crystal, case, functional, remark, lower bound on the base-10 logarithm of the uptake rate on W(110) relative to SiO2 at 350 °C, upper limit of log10(R_W(110)/R_SiO2) for uptake at 350 °C
bare W(110) surface relative to amorphous SiO2 with 4.1 OH nm⁻², "initial uptake of trimethylaluminium after the inhibitor aniline (100 Pa; a layer with a one-molecule gap in each cell wherever it stays), precursor partial pressure 10 Pa", transition-state theory on optB88-vdW//r²SCAN+rVV10 (no better than guessing on published processes), "r2SCAN+rVV10 missed its lab check on sticking probabilities; first steps on ideal surfaces, not a film's selectivity; one patch of a glass that a learned potential made; the limits are for a further step that takes 1 s or no time; the slab has a lower form; this approach missed its lab check on selectivity; uptake on W(110) may be too high", -1.2, 0.0